SrZnP in No. 12 was studied in r2SCAN meta-GGA, where its hole conductivity effective mass (directional harmonic mean) equals 0.852 m_e. NbAu in No. 51 was studied in r2SCAN meta-GGA, where its D(E) averaged from about 0.2 eV below to about 0.2 eV above EF equals 0.672 states/eV per atom, its Fermi-surface average of vF equals 4.826 10⁵ m/s, its Drude ħω_p (rms average over x, y and z) equals 5.290 eV and its ρ0λ averaged over transport directions equals 9.739 10⁻¹⁶ Ω m². KNaLiVTe4 in No. 82 was studied in PET-MAD-S 1.6+D3(BJ) (machine-learned potential), where its lowest ω_opt(Γ) (< 0 if imaginary) equals 35.51 1/cm. Within DFT (PBEsol), Nb4Ti2Mo3 in No. 164 is found to have a mean atomic volume of 16 Å³ per atom.